Calculated properties

Ru (space group Fm-3m) (under a constant hydrostatic tension of 2 GPa, in tension along [100], other stresses relaxed, stress and strain counted from the hydrostatic state) was studied in DFT (r2SCAN) (remark: past the first instability in r2SCAN), where its transverse strain along [010] at 7.5% tensile strain equals -2.0 %, its transverse strain along [010] at 10% tensile strain equals -2.6 %, its transverse strain along [010] at 12.5% tensile strain equals -3.1 %, its transverse strain along [010] at 15% tensile strain equals -3.5 %, its transverse strain along [010] at 17.5% tensile strain equals -3.9 % and its transverse strain along [010] at 20% tensile strain equals -4.4 %.